Calculated properties

K₂CuGaP₂ in Pmmn / hybrid DFT (HSE06) / theoretical energy band gap: 0.73 eV